When Ni5O6 in C2/m is calculated with r²SCAN+U, the elastic constant (C44) is 84.0 GPa, the elastic constant (C55) is 99.7 GPa, the elastic constant (C66) is 80.6 GPa, the elastic constant (C15) is -0.7 GPa, the elastic constant (C25) is 22.2 GPa and the elastic constant (C35) is 13.5 GPa.

We ran r2SCAN meta-GGA on V2CuZn in Pmma and found that its magnetic moment is 0.00 μB per atom.

When CaAs4 in P41212 is calculated with r²SCAN+rVV10, the energy above hull is 47 meV/atom, the cohesive energy is 3.40 eV/atom and the density is 4.21 g/cm³.

We ran r²SCAN+rVV10 on C6H19N4O7P in P21, no. 4 and found that its calculated least direct gap is 5.63 eV.